First-principles data

Ge1 Re1 Rh1 Ru1 in F-43m / PBEsol+SOC / density of states within about 0.2 eV of the Fermi level: 1.669 states/eV per atom
Al1 Pd2 in C2/m / rVV10 / density of states within about 0.2 eV of the Fermi level: 0.364 states/eV per atom
Al2 Ta1 Zn1 in I-4m2, using the WZnAl2 cell parameters / r2SCAN+rVV10 / density of states within about 0.2 eV of the Fermi level: 0.319 states/eV per atom / mean Fermi velocity: 5.861 10⁵ m/s
Hf2 S3 Te3 V1 in P3m1, using the Hf2NbS3Te3 cell parameters / r2SCAN+rVV10 / density of states within about 0.2 eV of the Fermi level: 0.408 states/eV per atom / spin polarisation near the Fermi level: 54.86 % / largest spin moment on one atom: 1.596 μB
Sc2TiSiC in P4/mmm, on the lattice of Sc2TiGaC / hybrid DFT (HSE06) / density of states within about 0.2 eV of the Fermi level: 0.539 states/eV per atom
As2 Ca1 Mn2 in P2_1/m / MS0 / density of states within about 0.2 eV of the Fermi level: 0.534 states/eV per atom / spin polarisation near the Fermi level: -9.01 % / largest spin moment on one atom: 3.413 μB
MgSc2InN in P4/mmm / N12 / density of states within about 0.2 eV of the Fermi level: 0.219 states/eV per atom
N1 Ta1 Ti3 in Pm-3m, using the Hf3TaN cell parameters / DFT-PBEsol / density of states within about 0.2 eV of the Fermi level: 0.702 states/eV per atom
Cu1 Te2 Ti6 in P-62m / HISS (remark: doubtful: the average over energy may be far from the value at the Fermi level itself, and can even change the other way) / density of states within about 0.2 eV of the Fermi level: 0.303 states/eV per atom
BaCaIr2Ge6 in Amm2, at 12 GPa / r2SCAN+SOC / density of states within about 0.2 eV of the Fermi level: 0.339 states/eV per atom
MnSiAl in P42/mmc / DFT-PBEsol / density of states within about 0.2 eV of the Fermi level: 0.504 states/eV per atom / spin polarisation near the Fermi level: -1.60 % / shear modulus (Hill average): 85.16 GPa / Young's modulus (Hill average): 214.0 GPa / elastic constant C11: 303.0 GPa / elastic constant C12: 15.07 GPa
Nb1 Ni1 Si1 in I4/mmm, using the ZrNiSi cell parameters / DFT (r2SCAN) / density of states within about 0.2 eV of the Fermi level: 0.760 states/eV per atom / Drude plasma energy (mean over directions): 3.304 eV / Drude plasma energy (in the basal plane): 3.007 eV / Drude plasma energy (along c): 3.830 eV / resistivity times mean free path, ρλ (mean over directions): 13.97 10⁻¹⁶ Ω m² / resistivity times mean free path, ρλ (in the basal plane): 16.12 10⁻¹⁶ Ω m²
Ba2 Mg1 Sb2 in P-3m1 / DFT-PBEsol / density of states within about 0.2 eV of the Fermi level: 0.095 states/eV per atom
Ag1 Al1 Cu1 Pt1 in Pmmm / optB88-vdW / density of states within about 0.2 eV of the Fermi level: 0.365 states/eV per atom / mean Fermi velocity: 7.368 10⁵ m/s
Ga1 Lu3 Zn2 in P4/mmm, using the Y3Zn2Ga cell parameters / hybrid DFT (HSE06) / density of states within about 0.2 eV of the Fermi level: 0.481 states/eV per atom
NbPd in Pmma / hybrid DFT (HSE06) / density of states within about 0.2 eV of the Fermi level: 0.670 states/eV per atom / mean Fermi velocity: 4.915 10⁵ m/s
Cr3 Nb1 in Immm / DFT-PBEsol / density of states within about 0.2 eV of the Fermi level: 0.610 states/eV per atom / mean Fermi velocity: 5.160 10⁵ m/s / shear modulus (Hill average): 94.74 GPa / Young's modulus (Hill average): 251.5 GPa / Poisson's ratio (Hill average): 0.327 / longitudinal speed of sound in a polycrystal: 6.758 km/s
Nb1 Ni1 Ru1 W1 in Pmmm / SCAN / density of states within about 0.2 eV of the Fermi level: 0.674 states/eV per atom / mean Fermi velocity: 5.316 10⁵ m/s
In3 Zr1 in I4/mmm, +2.4% (001) biaxial strain, out-of-plane dimension fixed / HSEsol / density of states within about 0.2 eV of the Fermi level: 0.327 states/eV per atom / mean Fermi velocity: 7.176 10⁵ m/s / energy relative to the unstrained cell: 17.08 meV/atom / mean in-plane stress, positive in tension: 5.055 GPa
Au1 Pd1 Si2 Sr1 in I-4m2, +1.2% [110] uniaxial strain / LDA (VWN) / density of states within about 0.2 eV of the Fermi level: 0.452 states/eV per atom
SrCuZnGa2 in I-4m2, on the lattice of SrAuZnGa2 / vdW-DF-cx / density of states within about 0.2 eV of the Fermi level: 0.460 states/eV per atom
Au4 Hf1 Mn1 in C2/m / PBEsol+SOC / density of states within about 0.2 eV of the Fermi level: 0.374 states/eV per atom / largest spin moment on one atom: 3.976 μB / largest orbital moment on one atom, in size: 0.013 μB
Ca2 Zn3 in Immm / DFT (LDA) / density of states within about 0.2 eV of the Fermi level: 0.550 states/eV per atom
Ca1 Ir1 Mn1 Si2 in I-4m2 / DFT-PBEsol / density of states within about 0.2 eV of the Fermi level: 0.482 states/eV per atom / spin polarisation near the Fermi level: -34.46 % / shear modulus (Hill average): 75.18 GPa / Young's modulus (Hill average): 189.8 GPa / elastic constant C11: 223.0 GPa / elastic constant C12: 87.75 GPa
Cu3 Y2 Zn1 in Cm / r2SCAN+SOC / density of states within about 0.2 eV of the Fermi level: 0.628 states/eV per atom
PtZn2 in I4/mmm, on the lattice of PtAu2 / SCAN / density of states within about 0.2 eV of the Fermi level: 0.294 states/eV per atom
Pd1 V8 in I4/mmm, pressurized to 4.5 GPa / DFT-PBEsol / density of states within about 0.2 eV of the Fermi level: 1.001 states/eV per atom
Ga1 In4 N1 Sb4 in R3m / DFT (r2SCAN) / density of states within about 0.2 eV of the Fermi level: 0.162 states/eV per atom
Co2 Ge1 Si2 in P-3m1, using the Co2Ga2Ge cell parameters / hybrid DFT (HSE06) / density of states within about 0.2 eV of the Fermi level: 0.263 states/eV per atom
C2 Hf1 Nb1 in R-3m, +3% (11-20) biaxial strain, out-of-plane dimension fixed / DFT (LDA) (remark: doubtful: the average over energy may be far from the value at the Fermi level itself, and can even change the other way) / density of states within about 0.2 eV of the Fermi level: 0.335 states/eV per atom
Hf2TiS2Se4 in P3m1 / rVV10 / density of states within about 0.2 eV of the Fermi level: 0.139 states/eV per atom / shear modulus (Hill average): 23.61 GPa / Young's modulus (Hill average): 58.52 GPa / elastic constant C11: 116.9 GPa / elastic constant C12: 25.26 GPa / elastic constant C13: 12.25 GPa
Ti4NO in P2/m / hybrid DFT (HSE06) / density of states within about 0.2 eV of the Fermi level: 0.283 states/eV per atom / shear modulus (Hill average): 148.8 GPa / Young's modulus (Hill average): 361.7 GPa / Poisson's ratio (Hill average): 0.215 / longitudinal speed of sound in a polycrystal: 8.961 km/s / transverse speed of sound in a polycrystal: 5.398 km/s